Computed values

| Compound | Case | Method | Remark | Energy of removal at the most favourable site found, using surface ligands where any are needed [eV] |
|---|---|---|---|---|
| initially bare Si(100), with buckled dimers (p(2×2)), after adsorbing 6.8 F per nm² | removal of one surface atom as SiF2(g), 1.18 nm² cell | rev-vdW-DF2//r2SCAN+rVV10 | not checked against measurements; an upper bound | 4.12 |